formula, symmetry, system, theory, ionization energy [eV]
BaTeS3, Pnma, "(001) surface, 11.0 Å film", HSE06, 5.38